WC gives the Ti-Mo-Al compound Ti2MoAl [#123] a volume of 15.9 Å³/atom.